Calculated properties

| Crystal | Symmetry | Case | Functional | Remark | Result | measured |
|---|---|---|---|---|---|---|
| Si2N2O | Cmc2_1, orthorhombic | S_N, 1 in every 12 substituted | DFT (PBE) | - | lattice constant a 9.194 Å; lattice constant b 5.530 Å; lattice constant c 4.934 Å; mean distance from the doped site to its 3 nearest neighbours 2.237 Å; change in volume per atom 2.763 % | - |
| MgSnO3 | R32, rhombohedral | - | MACE-MPA-0 (machine-learned potential) | - | energy of formation -2.23 eV/atom | - |
| ordered In0.5Al0.5P0.75As0.25 | Pmm2, orthorhombic | - | HSE06@PBE | - | calculated widest gap near the Fermi level 2.037 eV; calculated gap between filled and empty levels 2.037 eV | - |
| W2Se3S | Cm | sheet, 1 layer | r2SCAN meta-GGA | doubtful | ionization energy 5.55 eV | - |
| body-centered cubic Ta(110) | - | 9.3 Å thick | DFT (PBE) | - | surface energy 2.32 J/m2 | Ta (bcc, Im-3m): mean surface energy 2.9 J/m² (value for 0 K) |
| TiTaC2 | Pmmn, orthorhombic | W_Ti, 1 in every 8 substituted | PET-OMat-S (machine-learned potential) | - | substitution energy 2.01 eV | - |
| TaMo3S5Te3 | Pm, monoclinic | neutral Ta_Te (site 1 of 3), 24-atom cell, chemical potentials of the pure elements | PBE+D3(BJ) | - | defect formation energy 2.30 eV | - |
| Ta2MoCo9(0001) | R-3m, rhombohedral | 18.4 Å thick | DFT (PBEsol) | - | density of states within about 0.2 eV of the Fermi level 1.197 states/eV per atom | - |
| ordered In0.25Ga0.75P0.5Sb0.5 | Fmm2, orthorhombic | - | PET-MAD-S 1.6 (machine-learned potential) | - | volume 25.7 Å³/atom | - |
| As2Te3 | C2/m, monoclinic | - | HSE06 hybrid DFT | - | calculated band gap 0.51 eV | band gap 1.0 eV (monoclinic, 0 K) |
| KBa4Sb3O | Fmmm, orthorhombic | Sr_Ba, 1 in every 16 substituted | r2SCAN+D3(BJ) | doubtful: it includes the strain energy of another functional's geometry | substitution energy 0.11 eV | - |
| VNbO4(100) | Imm2, orthorhombic | 6.0 Å thick | optB88-vdW | - | net moment 0.33 μB/atom | - |